[GGA-PBEsol] MgHgSeTe (Cm): mean distance from the Mg site to its 4 nearest neighbours = 2.692 Å